First-principles data

rhombohedral Al3RuHf2 [R-3m, #166] by DFT-HSE06 → formation enthalpy -0.65 eV per atom
cubic RhAgRb2F6 [Fm-3m, #225] by r²SCAN+D3(BJ) → formation enthalpy -2.27 eV per atom
rhombohedral CrGeS2 [R-3m, #166] by DFT-r2SCAN (remark: not the ground state) → formation enthalpy -0.53 eV per atom
tetragonal Y3Si2 [P4/mbm, #127] by DFT-PBEsol → formation enthalpy -0.78 eV per atom
orthorhombic AuPdZr4 [Cmmm, #65] by DFT-PBEsol → formation enthalpy -0.46 eV per atom
hexagonal Nb2Si [P-62m, #189] by DFT-PBEsol → formation enthalpy -0.55 eV per atom
tetragonal ZnCu3Ag2 [P4/mmm, #123] by LAK (remark: doubtful: it includes the strain energy of another functional's geometry) → formation enthalpy 0.10 eV per atom
Hf2ZnN [Cmcm] by DFT-r2SCAN → formation enthalpy -1.09 eV per atom
cubic AgNaS [F-43m, #216] by RPA@r²SCAN → formation enthalpy -0.74 eV per atom
rhombohedral In4ZnAs4S [R3m, #160] by DFT-r2SCAN → formation enthalpy -0.45 eV per atom
trigonal In2B2NSb3 [P3m1, #156] by LAK (remark: doubtful: it includes the strain energy of another functional's geometry) → formation enthalpy 0.24 eV per atom
tetragonal CuRuAlCo [I4/mmm, #139] by optB86b-vdW (remark: doubtful: it includes the strain energy of another functional's geometry) → formation enthalpy -0.14 eV per atom
monoclinic GaAlY2N4 [C2/m, #12] by PET-MAD-S 1.6 (machine-learned potential) → formation enthalpy -1.26 eV per atom
Ba2Cd2Au4ZnCu [C222] by DFT-HSE06 → formation enthalpy -0.43 eV per atom
Ra3Sr2CaSe3Te3 [Cm] by r²SCAN+D3(BJ)-ATM (remark: doubtful: it includes the strain energy of another functional's geometry) → formation enthalpy -2.12 eV per atom
cubic Nb2TaZr [Fm-3m, #225] by DFT (LDA) → formation enthalpy 0.07 eV per atom
tetragonal ZnPdY4 [P4/mmm, #123] by OFR2 → formation enthalpy -0.38 eV per atom
OsGaCl6 [R-3m] by PET-OMat-S (machine-learned potential) (remark: not the ground state) → formation enthalpy -0.85 eV per atom
trigonal Mg4GeSiO8 [P3m1, #156] by WC (remark: doubtful: it includes the strain energy of another functional's geometry) → formation enthalpy -2.56 eV per atom
monoclinic Sr4Ba2Se3Te3 [C2/m, #12] by r²SCAN+rVV10 → formation enthalpy -2.20 eV per atom
Ti2Zr4N3 [Cm] by PET-OMAD-S (machine-learned potential) → formation enthalpy -1.40 eV per atom
Co2LiSn [Fm-3m] by DFT (LDA) → formation enthalpy -0.12 eV per atom
trigonal Zn3CdMg2Se6 [P3m1, #156] by DFT-PBEsol → formation enthalpy -0.68 eV per atom
SrPd2GaP [I4mm] by r²SCAN+SOC → formation enthalpy -0.86 eV per atom